1. W(110) (Im-3m) on YF3(010) (Pnma): r²SCAN+rVV10 with HSE06 band edges (remark: this method failed a lab check: a barrier's change between two metals on one substrate) n-type Schottky barrier 3.42 eV, p-type Schottky barrier 6.89 eV
2. PtGe2(100)/Ge(001) interface: DFT (r2SCAN) (remark: an idealized interface; this method failed its lab check) n-type Schottky barrier Φ_Bn 0.48 eV, φ_B,p -0.13 eV